{"formula": "low-density a-InGaZnO4 (ρ = 5.24 g/cm³)", "case": "O atom (bonded to 2 In and 2 Zn; 2.71 Å from the defect) at an O vacancy (charge 0; the missing O was bonded to 1 In, 1 Ga and 1 Zn; nearest metals Ga at 1.5 Å, Zn at 1.7 Å, In at 2.3 Å, Zn at 3.0 Å and Zn at 3.2 Å)", "xc": "r2SCAN meta-GGA", "remark": "such values missed their lab check; a learned potential made the glass; the structure isn't a minimum in HSE06", "¹⁷O C_Q [MHz]": -2.11, "η (EFG)": 0.78}
{"formula": "non-crystalline Ga2O3", "case": "O atom (neighbours Ga at 1.80 Å (which has 4 O), Ga at 1.87 Å (4 O), Ga at 1.93 Å (4 O); 2.11 Å from the defect) at an O vacancy holding one H (charge -1; as H on metal; the missing O was bonded to 3 Ga; nearest metals Ga at 1.6 Å, Ga at 1.9 Å, Ga at 2.4 Å, Ga at 3.2 Å and Ga at 3.5 Å)", "xc": "HSE06 on r²SCAN geometries", "remark": "such values missed their lab check; a learned potential made the glass; metals trap two of the electrons, and in HSE06 such forms are almost never as stable as charge +1", "¹⁷O C_Q [MHz]": 4.62, "η (EFG)": 0.26}
{"formula": "amorphous GaZnO_x (Ga/Zn = 5/1)", "case": "O atom (bonded to 3 Ga; 2.54 Å from the defect) at an O vacancy holding one H (charge -1; as H on metal; the missing O was bonded to 2 Ga and 1 Zn; nearest metals Ga at 1.2 Å, Ga at 1.8 Å, Zn at 2.5 Å, Ga at 3.3 Å and Ga at 3.3 Å)", "xc": "r2SCAN meta-GGA", "remark": "such values missed their lab check; a learned potential made the glass; metals trap two of the electrons, and in HSE06 such forms are almost never as stable as charge +1", "¹⁷O C_Q [MHz]": 5.74, "η (EFG)": 0.41}
{"formula": "amorphous In-Ga-Zn oxide (In:Ga:Zn = 1:1:2)", "case": "O atom (bonded to 2 In and 1 Ga; 3.40 Å from the defect) at an O vacancy holding two H (charge +2; as one H on metal and a hydroxyl; the missing O was bonded to 2 In and 2 Zn; nearest metals Zn at 1.8 Å, In at 2.1 Å, In at 2.4 Å, Zn at 3.0 Å and Ga at 3.4 Å)", "xc": "r2SCAN meta-GGA", "remark": "such values missed their lab check; a learned potential made the glass; the sign means little, as η is near 1", "¹⁷O C_Q [MHz]": -3.44, "η (EFG)": 0.97}
{"formula": "amorphous indium gallium zinc oxide with an atomic ratio of In:Ga:Zn = 2:1:1", "case": "O atom (bonded to 2 In and 2 Zn at 1.98 to 2.15 Å), defect-free, quenched sample 2", "xc": "HSE06 on r²SCAN geometries", "remark": "such values missed their lab check; a learned potential made the glass", "¹⁷O C_Q [MHz]": -1.55}
{"formula": "amorphous indium gallium zinc oxide with an atomic ratio of In:Ga:Zn = 3:2:1", "case": "O atom (bonded to 1 In and 2 Ga at 1.83 to 2.24 Å), defect-free, quenched sample 1", "xc": "LAK on r²SCAN geometries", "remark": "such values missed their lab check; a learned potential made the glass", "¹⁷O C_Q [MHz]": 3.88}
{"formula": "amorphous InGaO_x (In/Ga = 1/5)", "case": "O atom (bonded to 2 In and 2 Ga; 2.50 Å from the defect) at interstitial H (charge -1; as H on metal; nearest metals Ga at 1.7 Å, In at 2.3 Å, Ga at 2.5 Å, In at 2.8 Å and In at 3.1 Å)", "xc": "HSE06 on r²SCAN geometries", "remark": "such values missed their lab check; a learned potential made the glass; usually not the lowest form at this charge", "¹⁷O C_Q [MHz]": 2.76}
{"formula": "amorphous In2O3", "case": "O atom (bonded to 3 In at 2.05 to 2.16 Å), defect-free, quenched sample 3", "xc": "LAK on r²SCAN geometries", "remark": "such values missed their lab check; a learned potential made the glass", "¹⁷O C_Q [MHz]": 5.21}
{"formula": "amorphous indium gallium zinc oxide with an atomic ratio of In:Ga:Zn = 2:1:2", "case": "O atom (bonded to 2 In, 1 Ga and 1 Zn at 1.88 to 2.35 Å), defect-free, quenched sample 2", "xc": "r2SCAN meta-GGA", "remark": "such values missed their lab check; a learned potential made the glass", "¹⁷O C_Q [MHz]": -3.97, "η (EFG)": 0.58}
{"formula": "amorphous InZnO_x (In/Zn = 1/5)", "case": "O atom (bonded to 2 In and 1 Zn; to 2 In and 2 Zn without the defect; 1.91 Å from the defect) at an O vacancy holding two H (charge +2; as one H on metal and a hydroxyl; the missing O was bonded to 3 In; nearest metals In at 2.1 Å, In at 2.2 Å, In at 2.9 Å, Zn at 3.5 Å and In at 3.6 Å)", "xc": "LAK on r²SCAN geometries", "remark": "such values missed their lab check; a learned potential made the glass", "¹⁷O C_Q [MHz]": -5.11}
{"formula": "amorphous indium gallium zinc oxide with an atomic ratio of In:Ga:Zn = 10:1:1", "case": "O atom (bonded to 3 In and 1 Zn; to 3 In without the defect; 2.26 Å from the defect) at an O vacancy (charge +2; the missing O was bonded to 2 In and 1 Zn; nearest metals In at 2.1 Å, Zn at 2.2 Å, In at 2.6 Å, In at 3.3 Å and In at 3.4 Å)", "xc": "LAK on r²SCAN geometries", "remark": "such values missed their lab check; a learned potential made the glass; the sign means little, as η is near 1", "¹⁷O C_Q [MHz]": 2.52}
{"formula": "amorphous InGaO_x (In/Ga = 3/1)", "case": "O atom (bonded to 3 In and 1 Ga; 3.17 Å from the defect) at an O vacancy holding one H (charge -1; as H on metal; the missing O was bonded to 4 In; nearest metals Ga at 1.6 Å, In at 2.2 Å, In at 2.3 Å, In at 2.6 Å and In at 3.7 Å)", "xc": "LAK on r²SCAN geometries", "remark": "such values missed their lab check; a learned potential made the glass; it may ionize in a larger cell; metals trap two of the electrons, and in HSE06 such forms are almost never as stable as charge +1", "¹⁷O C_Q [MHz]": -1.80}
{"formula": "amorphous indium gallium zinc oxide with an atomic ratio of In:Ga:Zn = 1:3:2", "case": "O atom (bonded to 1 In and 3 Zn at 2.01 to 2.12 Å), defect-free, quenched sample 4", "xc": "LAK on r²SCAN geometries", "remark": "such values missed their lab check; a learned potential made the glass", "¹⁷O C_Q [MHz]": -2.90}
{"formula": "amorphous indium gallium zinc oxide with an atomic ratio of In:Ga:Zn = 5:1:3", "case": "O atom (bonded to 2 In and 2 Zn at 1.95 to 2.20 Å), defect-free, quenched sample 4", "xc": "r²SCAN with semicore states", "remark": "such values missed their lab check; a learned potential made the glass", "¹⁷O C_Q [MHz]": -1.78}
{"formula": "amorphous indium gallium zinc oxide with an atomic ratio of In:Ga:Zn = 1:2:1", "case": "O atom (bonded to 1 In and 3 Ga at 1.87 to 2.18 Å), defect-free, quenched sample 2", "xc": "LAK on r²SCAN geometries", "remark": "such values missed their lab check; a learned potential made the glass", "¹⁷O C_Q [MHz]": -3.00}
{"formula": "amorphous In-Ga-Zn oxide (In:Ga:Zn = 2:2:1)", "case": "O atom (bonded to 2 In and 1 Ga at 1.83 to 2.11 Å), defect-free, quenched sample 8", "xc": "LAK on r²SCAN geometries", "remark": "such values missed their lab check; a learned potential made the glass", "¹⁷O C_Q [MHz]": 5.68}